Compound & Symmetry & Method & Remark & Enthalpy of mixing ΔH_mix from the I4mm end members Mg4Mn4Si3Ge and Mg4Mn4Sn3Ge [meV atom⁻¹] \\
\hline
Mg4Mn4SnSi2Ge & I4mm, tetragonal & DFT-LDA & doubtful: it includes the strain energy of another functional's geometry & 65.19 \\